First-principles data

formula; system; method; remark; result
interstitial H defect in the near-interface region of an amorphous SiO₂/monolayer MoS₂ stack; 0.4 Å from interface 1 on the monolayer MoS₂ side, q = +1: bonded to 1 O, q = -1: bonded to 1 S; TASK; "one site in one model; includes a wider rearrangement of the stack; its depth differs with its charge; the same calculation in HSE06 missed its lab check"; (+1/-1) charge transition level above the VBM of monolayer MoS₂ 1.49 eV
interstitial O near the interface of amorphous HfO2 on monolayer MoS2; 3.7 Å into the amorphous HfO2 from interface 2, bonded to 1 Hf + 1 O at charge +1, bonded to 3 Hf at charge -2; HISS; "one site in one model; the defect moves or rebonds away from this site; its depth differs with its charge; the same calculation in HSE06 missed its lab check"; (0/-2) charge transition level above the VBM of monolayer MoS₂ 1.40 eV